With rev-vdW-DF2, we obtain for AlF* on Ir(111) a shortest Al–Ir bond length between adsorbate and surface of 2.49 Å and an Al–F bond length in the adsorbate of 1.65 Å.